Computed values

Compound & Case & Functional & Remark & Result \\
\hline
tBuNH2 adsorbed on Si(111), with one H on each top Si atom & coverage 0.87 per nm², intact & ωB97M-V//r²SCAN+rVV10 & not checked against measurements & adsorption energy, negative when adsorption is favourable -0.31 eV \\
SiHCl$_3$/PtSi(011) (b < a < c setting, Si-terminated) with 15.8 Si/nm² preadsorbed & 1.58 nm² cell & optB88-vdW//rev-vdW-DF2 & the same calculation in rev-vdW-DF2 missed its lab check on clean surfaces; the search may have missed a lower arrangement of the layer & surface binding energy of the adsorbate, E$_b$ (negative if bound) -0.54 eV; shift in adsorption energy vs. the clean surface (positive if weaker) -0.04 eV \\
CO$_2$/m-HfO$_2$(001) (clean surface) & coverage 0.95 per nm², intact & RPBE-D3//r²SCAN+rVV10 & the surface is metastable, as it has a lower form & adsorption energy, negative when adsorption is favourable -1.24 eV \\
Al(acac)(CH$_3$)$_2$ adsorbate on the (100) facet of rhodium & acac: acetylacetonate & r²SCAN+rVV10//rev-vdW-DF2 & the same calculation in rev-vdW-DF2 missed its lab check & surface binding energy of the adsorbate, E$_b$ (negative if bound) -2.98 eV; formation energy w.r.t. Al(s) + CH$_4$(g) + H$_2$O(g) + H$_2$(g) 2.39 eV \\
CO/GaN(0001), H on 3/4 of the outermost Ga atoms & coverage 0.95 per nm², intact & HSE06-D3//r²SCAN+rVV10 & not checked against measurements; the slab has an unscreened polarization field & adsorption energy, negative when adsorption is favourable -0.79 eV \\
Al(C2H5)3 adsorbed on Al-terminated γ-TiAl(110) precovered with 6.6 C2H5 per nm² & 1.37 nm² cell & r²SCAN+rVV10//rev-vdW-DF2 & the same calculation in rev-vdW-DF2 missed its lab check on clean surfaces; the surface itself rearranges; an adsorbed state may be short-lived; may include a further rebuilding of the surface; the slab's lower magnetic state isn't used & surface binding energy of the adsorbate, E$_b$ (negative if bound) -0.69 eV \\
MoCl$_5$(ads) on Si-precovered Mo(321) with an Si areal density of 5.4 × 10^14 cm⁻² & 1.11 nm² cell & RPBE//rev-vdW-DF2 & the same calculation in rev-vdW-DF2 missed its lab check on clean surfaces; an adsorbed state may be short-lived; it may split as it lands & surface binding energy of the adsorbate, E$_b$ (negative if bound) -2.46 eV \\
N$_2$H$_4$ on Cp-precovered Ir(211) (1.6 Cp/nm²) & 1.82 nm² cell & r²SCAN+rVV10//rev-vdW-DF2 & the same calculation in rev-vdW-DF2 missed its lab check on clean surfaces & surface binding energy of the adsorbate, E$_b$ (negative if bound) -1.87 eV \\
CH3 adsorbed on Si-terminated NiSi2(111) precovered with 5.2 CH2CHCH2 per nm² & 1.15 nm² cell & r²SCAN+rVV10//rev-vdW-DF2 & the same calculation in rev-vdW-DF2 missed its lab check on clean surfaces; the surface itself rearranges; the layer has a lower arrangement that the search missed; the search may have missed a lower arrangement of the layer & surface binding energy of the adsorbate, E$_b$ (negative if bound) -2.14 eV; shift in adsorption energy vs. the clean surface (positive if weaker) 0.57 eV \\
ZrCp(NMe2)3 adsorbed on fluorinated bixbyite In2O3(111), with 3.4 bridging F per nm² & coverage 0.56 per nm², intact & rev-vdW-DF2//r²SCAN+rVV10 & not checked against measurements; a bond of the surface opens & adsorption energy, negative when adsorption is favourable -2.10 eV \\
AlCl3 adsorbed on Al/Cu-terminated θ-CuAl2(101) & - & r²SCAN+rVV10//rev-vdW-DF2 & the same calculation in rev-vdW-DF2 missed its lab check & surface binding energy of the adsorbate, E$_b$ (negative if bound) -1.78 eV; formation energy, ΔE$_{form}$, using solid Al, HCl gas and H$_2$ gas as references -4.90 eV \\
GeH$_4$ on Ge(100)-(2×1) where every dimer carries one OH on one atom and one H on the other, the OH always on the same side of the row & coverage 0.78 per nm², intact & RPBE-D3//r²SCAN+rVV10 & not checked against measurements & adsorption energy, negative when adsorption is favourable -0.26 eV \\
HCN adsorbed on the mixed aluminum/cobalt-terminated (110) face of CoAl already carrying 14.3 aluminum adatoms per square nanometer & 0.91 nm² cell & RPBE//rev-vdW-DF2 & the same calculation in rev-vdW-DF2 missed its lab check on clean surfaces & surface binding energy of the adsorbate, E$_b$ (negative if bound) -0.99 eV; shift in adsorption energy vs. the clean surface (positive if weaker) 0.48 eV \\
MoF$_4$* on Si-terminated Mo$_3$Si(110) precovered with 17.7 Si*/nm² & 1.35 nm² cell & rev-vdW-DF2 & this method missed its lab check on clean surfaces; the surface itself rearranges; the search may have missed a lower arrangement of the layer & surface binding energy of the adsorbate, E$_b$ (negative if bound) -2.00 eV \\
AlHF$_2$/RuAl(110) with mixed Al/Ru termination & - & optB88-vdW//rev-vdW-DF2 & the same calculation in rev-vdW-DF2 missed its lab check & surface binding energy of the adsorbate, E$_b$ (negative if bound) -2.64 eV; formation energy, ΔE$_{form}$, using solid Al, HF gas and H$_2$ gas as references -5.13 eV \\
HI adsorbed on Ru(0001) precovered with 2.9 tmm per nm² & 1.02 nm² cell, tmm: trimethylenemethane & rev-vdW-DF2 & this method missed its lab check on clean surfaces & surface binding energy of the adsorbate, E$_b$ (negative if bound) -0.20 eV \\